Calculated properties

- orthorhombic Pt2TeS (Fmmm): DFT (PBEsol) (remark: doubtful: the cell and its end members may not have kept one structure) energy of mixing from PtS and PtTe in the P42/mmc structure 115.4 meV/atom